Compound & Space group & Theory & Result \\
\hline
Lu$_{3}$Ir$_{4}$Si$_{4}$ & Immm & LDA & bulk modulus 198 GPa \\
SrZnSb$_{2}$ & Pnma & r²SCAN+rVV10 & density 5.96 g/cm³; energy above competing phases -13 meV/atom; cohesive energy 3.00 eV/atom; states at Fermi level 0.05 per eV per atom \\